| Compound | Space group | Functional | Remark | Conduction-band effective mass [m₀] |
|---|---|---|---|---|
| Nb2Co2GaSb | I-42d | r²SCAN | doubtful | 0.29 |
| Fr2Li2ZnHgSe4 | C222 | TASK | - | 0.27 |